Computed values

the reaction Ni(cyclo[C(CHCH3)CHCHCHCH])* → Ni* + cyclo[C(CHCH3)CHCHCHCH]* on Ni-terminated δ-Ni2Si(100) (axes b < a < c) was studied in rev-vdW-DF2 (remark: this method puts whole depositions too far uphill), where its reaction energy (each species adsorbed separately) equals 0.54 eV. Within DFT (r2SCAN), a free-standing 3.91 nm thick (111) film of Al [Fm-3m] (17 atomic layers) is found to have a density of states at the Fermi level of 0.362 states/(eV atom).